{"formula": "Cu(111) (bare) versus SiOCH, represented by methylated amorphous SiO2 with 2.8 Si–CH3 and 1.4 OH per nm²", "case": "initial uptake of pentakis(dimethylamido)tantalum after the inhibitor acetylacetone (enol) (100 Pa; a layer with a one-molecule gap in each cell wherever it stays), P_prec = 10 Pa", "xc": "transition-state theory on rev-vdW-DF2//r²SCAN+rVV10 (no better than guessing on published processes)", "remark": "this method missed its lab check on sticking probabilities; first steps on ideal surfaces, not a film's selectivity; one patch of a glass that a learned potential made; the slab may have a lower form; this approach missed its lab check on selectivity; uptake on Cu(111) may be too high", "base-10 logarithm of the uptake rate on Cu(111) relative to SiOCH at 150 °C": -0.9, "base-10 logarithm of the uptake rate on Cu(111) relative to SiOCH at 250 °C": -1.8, "base-10 logarithm of the uptake rate on Cu(111) relative to SiOCH at 350 °C": -2.2}